* isolated system of one neutral zirconium atom and one neutral iodine atom, lowest-energy electronic solution found, vs. two non-interacting atoms: scalar-relativistic MP2 (remark: not checked against measurements) interaction energy (0.35 Å apart) 8315.8 eV, interaction energy (0.4 Å apart) 5703.7 eV, interaction energy (0.45 Å apart) 4088.6 eV, interaction energy (0.5 Å apart) 3042.4 eV, interaction energy (0.6 Å apart) 1762.0 eV, interaction energy (0.7 Å apart) 1033.8 eV
* isolated system of one neutral strontium atom and one neutral hafnium atom, lowest-energy electronic solution found, vs. two non-interacting atoms: scalar-relativistic LDA (remark: not checked against measurements; lacks spin-orbit coupling, which matters here) interaction energy (1.8 Å apart) 7.664 eV, interaction energy (2 Å apart) 2.926 eV, interaction energy (2.2 Å apart) 0.948 eV, interaction energy (2.4 Å apart) 0.131 eV, interaction energy (2.6 Å apart) -0.421 eV, interaction energy (2.8 Å apart) -0.767 eV
* isolated system of one neutral aluminum atom and one neutral silver atom, lowest-energy electronic solution found, vs. two non-interacting atoms: scalar-relativistic r²SCAN (remark: not checked against measurements) interaction energy (0.5 Å apart) 1157.3 eV, interaction energy (0.6 Å apart) 660.1 eV, interaction energy (0.7 Å apart) 402.7 eV, interaction energy (0.8 Å apart) 255.6 eV, interaction energy (0.9 Å apart) 161.9 eV, interaction energy (1 Å apart) 100.9 eV
* isolated system of one neutral strontium atom and one neutral iridium atom, lowest-energy electronic solution found, vs. two non-interacting atoms: scalar-relativistic PBE0 (remark: not checked against measurements) interaction energy (0.8 Å apart) 621.8 eV, interaction energy (0.9 Å apart) 376.8 eV, interaction energy (1 Å apart) 229.8 eV
* an isolated pair of neutral O and Re atoms, lowest electronic state found, relative to the separate atoms: scalar-relativistic PBE0 (remark: not checked against measurements) interaction energy (0.5 Å apart) 880.3 eV, interaction energy (0.6 Å apart) 477.9 eV, interaction energy (0.7 Å apart) 262.2 eV
* isolated system of one neutral barium atom and one neutral lead atom, lowest-energy electronic solution found, vs. two non-interacting atoms: scalar-relativistic r²SCAN (remark: not checked against measurements; lacks spin-orbit coupling, which matters here) interaction energy (2 Å apart) 8.433 eV, interaction energy (2.2 Å apart) 3.310 eV, interaction energy (2.4 Å apart) 0.863 eV, interaction energy (2.6 Å apart) -0.497 eV, interaction energy (2.8 Å apart) -1.175 eV
* isolated system of one neutral niobium atom and one neutral hafnium atom, lowest-energy electronic solution found, vs. two non-interacting atoms: scalar-relativistic r²SCAN (remark: not checked against measurements; lacks spin-orbit coupling, which matters here) interaction energy (1.1 Å apart) 129.1 eV, interaction energy (1.2 Å apart) 79.24 eV, interaction energy (1.3 Å apart) 48.04 eV, interaction energy (1.4 Å apart) 28.21 eV, interaction energy (1.5 Å apart) 15.76 eV, interaction energy (1.6 Å apart) 8.091 eV
* isolated system of one neutral oxygen atom and one neutral lead atom, lowest-energy electronic solution found, vs. two non-interacting atoms: scalar-relativistic PBE0 (remark: not checked against measurements; lacks spin-orbit coupling, which matters here) interaction energy (1.5 Å apart) 0.854 eV, interaction energy (1.6 Å apart) -2.149 eV, interaction energy (1.8 Å apart) -4.538 eV
* isolated system of one neutral arsenic atom and one neutral technetium atom, lowest-energy electronic solution found, vs. two non-interacting atoms: scalar-relativistic ωB97M-V (remark: not checked against measurements) interaction energy (0.7 Å apart) 654.0 eV, interaction energy (0.8 Å apart) 399.2 eV, interaction energy (0.9 Å apart) 252.5 eV, interaction energy (1 Å apart) 161.3 eV, interaction energy (1.1 Å apart) 102.9 eV, interaction energy (1.2 Å apart) 65.05 eV
* isolated system of one neutral barium atom and one neutral hafnium atom, lowest-energy electronic solution found, vs. two non-interacting atoms: scalar-relativistic r²SCAN (remark: not checked against measurements) interaction energy (0.4 Å apart) 8516.4 eV, interaction energy (0.45 Å apart) 5873.6 eV, interaction energy (0.5 Å apart) 4188.6 eV, interaction energy (0.6 Å apart) 2283.3 eV, interaction energy (0.7 Å apart) 1302.7 eV, interaction energy (0.8 Å apart) 772.2 eV
* isolated system of one neutral selenium atom and one neutral tungsten atom, lowest-energy electronic solution found, vs. two non-interacting atoms: scalar-relativistic CCSD(T) (remark: not checked against measurements; lacks spin-orbit coupling, which matters here) interaction energy (1 Å apart) 194.2 eV, interaction energy (1.1 Å apart) 123.5 eV, interaction energy (1.2 Å apart) 79.76 eV, interaction energy (1.3 Å apart) 50.64 eV, interaction energy (1.4 Å apart) 30.73 eV, interaction energy (1.5 Å apart) 17.66 eV
* isolated system of one neutral neon atom and one neutral lanthanum atom, lowest-energy electronic solution found, vs. two non-interacting atoms: scalar-relativistic MP2 (remark: not checked against measurements) interaction energy (1.1 Å apart) 58.67 eV, interaction energy (1.2 Å apart) 39.97 eV, interaction energy (1.4 Å apart) 19.56 eV, interaction energy (1.5 Å apart) 13.55 eV, interaction energy (1.6 Å apart) 9.346 eV, interaction energy (1.8 Å apart) 4.448 eV
* isolated system of one neutral chromium atom and one neutral rhenium atom, lowest-energy electronic solution found, vs. two non-interacting atoms: scalar-relativistic MP2 (remark: not checked against measurements; lacks spin-orbit coupling, which matters here; less sure, as one determinant describes the pair poorly; far from CCSD(T), as second order isn't enough) interaction energy (1.6 Å apart) -2.764 eV
* isolated system of one neutral lithium atom and one neutral argon atom, lowest-energy electronic solution found, vs. two non-interacting atoms: scalar-relativistic MP2 (remark: not checked against measurements) interaction energy (1.2 Å apart) 12.03 eV, interaction energy (1.3 Å apart) 8.050 eV, interaction energy (1.4 Å apart) 5.363 eV, interaction energy (1.5 Å apart) 3.569 eV, interaction energy (1.6 Å apart) 2.381 eV, interaction energy (1.8 Å apart) 1.091 eV
* an isolated pair of neutral Sr and Sb atoms, lowest electronic state found, relative to the separate atoms: scalar-relativistic Hartree-Fock (remark: not checked against measurements) interaction energy (1.3 Å apart) 82.05 eV, interaction energy (1.4 Å apart) 57.75 eV, interaction energy (1.5 Å apart) 40.84 eV, interaction energy (1.6 Å apart) 29.09 eV, interaction energy (1.8 Å apart) 15.22 eV, interaction energy (2 Å apart) 8.294 eV
* isolated system of one neutral xenon atom and one neutral cesium atom, lowest-energy electronic solution found, vs. two non-interacting atoms: scalar-relativistic ωB97M-V (remark: not checked against measurements) interaction energy (1.4 Å apart) 96.30 eV, interaction energy (1.5 Å apart) 71.77 eV, interaction energy (1.6 Å apart) 54.43 eV, interaction energy (1.8 Å apart) 30.67 eV, interaction energy (2 Å apart) 17.23 eV, interaction energy (2.2 Å apart) 9.713 eV
* isolated system of one neutral sodium atom and one neutral tungsten atom, lowest-energy electronic solution found, vs. two non-interacting atoms: scalar-relativistic r²SCAN (remark: not checked against measurements; lacks spin-orbit coupling, which matters here) interaction energy (1.5 Å apart) 13.22 eV, interaction energy (1.6 Å apart) 9.157 eV, interaction energy (1.8 Å apart) 4.320 eV, interaction energy (2 Å apart) 1.846 eV, interaction energy (2.2 Å apart) 0.490 eV, interaction energy (2.4 Å apart) -0.258 eV
* an isolated pair of neutral C and Lu atoms, lowest electronic state found, relative to the separate atoms: scalar-relativistic ωB97M-V (remark: not checked against measurements) interaction energy (1.1 Å apart) 22.50 eV, interaction energy (1.2 Å apart) 12.66 eV, interaction energy (1.3 Å apart) 6.610 eV, interaction energy (1.4 Å apart) 2.905 eV, interaction energy (1.5 Å apart) 0.544 eV, interaction energy (1.6 Å apart) -0.951 eV
* isolated system of one neutral sodium atom and one neutral rhodium atom, lowest-energy electronic solution found, vs. two non-interacting atoms: scalar-relativistic ωB97M-V (remark: not checked against measurements) interaction energy (0.5 Å apart) 968.4 eV, interaction energy (0.6 Å apart) 538.5 eV, interaction energy (0.7 Å apart) 320.1 eV, interaction energy (0.8 Å apart) 199.7 eV, interaction energy (0.9 Å apart) 127.3 eV, interaction energy (1 Å apart) 81.11 eV
* an isolated pair of neutral He and Sr atoms, lowest electronic state found, relative to the separate atoms: scalar-relativistic Hartree-Fock (remark: not checked against measurements) interaction energy (0.3 Å apart) 686.1 eV, interaction energy (0.35 Å apart) 498.5 eV, interaction energy (0.4 Å apart) 371.5 eV, interaction energy (0.45 Å apart) 279.6 eV, interaction energy (0.5 Å apart) 212.2 eV, interaction energy (0.6 Å apart) 126.6 eV
* isolated system of one neutral yttrium atom and one neutral bismuth atom, lowest-energy electronic solution found, vs. two non-interacting atoms: scalar-relativistic LDA (remark: not checked against measurements; lacks spin-orbit coupling, which matters here) interaction energy (1.1 Å apart) 193.6 eV, interaction energy (1.2 Å apart) 130.4 eV, interaction energy (1.3 Å apart) 88.87 eV, interaction energy (1.4 Å apart) 60.61 eV, interaction energy (1.5 Å apart) 41.15 eV, interaction energy (1.6 Å apart) 27.56 eV
* isolated system of one neutral ruthenium atom and one neutral barium atom, lowest-energy electronic solution found, vs. two non-interacting atoms: scalar-relativistic LDA (remark: not checked against measurements) interaction energy (0.8 Å apart) 657.1 eV, interaction energy (0.9 Å apart) 414.1 eV, interaction energy (1 Å apart) 258.6 eV, interaction energy (1.1 Å apart) 159.9 eV, interaction energy (1.2 Å apart) 97.85 eV, interaction energy (1.3 Å apart) 58.98 eV
* isolated system of one neutral magnesium atom and one neutral iodine atom, lowest-energy electronic solution found, vs. two non-interacting atoms: scalar-relativistic MP2 (remark: not checked against measurements) interaction energy (1.8 Å apart) 3.928 eV, interaction energy (2 Å apart) 0.136 eV, interaction energy (2.2 Å apart) -1.628 eV, interaction energy (2.4 Å apart) -2.303 eV
* isolated system of one neutral hydrogen atom and one neutral bismuth atom, lowest-energy electronic solution found, vs. two non-interacting atoms: scalar-relativistic CCSD(T) (remark: not checked against measurements) interaction energy (0.3 Å apart) 568.2 eV, interaction energy (0.35 Å apart) 395.1 eV, interaction energy (0.4 Å apart) 281.5 eV, interaction energy (0.45 Å apart) 204.6 eV